DFT results

A neutral Nb monovacancy in orthorhombic TaNbW6 in Cmmm, #65 (32 atoms per supercell, pure elements as reference) was studied in DFT-r2SCAN, where its formation energy equals 4.8 eV. Within MS1, a neutral Cs vacancy in CsMg2Cd2As3 in P4mm (32-atom cell, from the pure elements) (remark: doubtful: it includes the strain energy of another functional's geometry) is found to have a formation energy of 2.8 eV.